Task: estimate the hybrid DFT (HSE06) result for olivine-type Ca2GeO4.
Answer: magnetic moment 0.00 μB/atom

Q: What does r2SCAN+rVV10 give for SbTe2Se6 (P-1, no. 2)?
A: The magnetic moment is 0.00 μB/atom.